First-principles data

Crystal, Space group, System, Theory, Remark, Result
Ag2CdZn3Ga2S8, P1, "point defect Ge_Ga (site 2 of 2), 1 in 4", r²SCAN, -, total spin magnetic moment of the cell 1 μB; largest single-site spin moment (m_max) 0.187 μB
La3Pt2, R-3, "point defect V_La^{×} (5-fold site), 30-atom cell", HSE06, doubtful: a label or description may not fit the structure that was computed, "near-Fermi-level density of states (DOS, window half-width ≈ 0.4 eV) 0.724 states/eV per atom"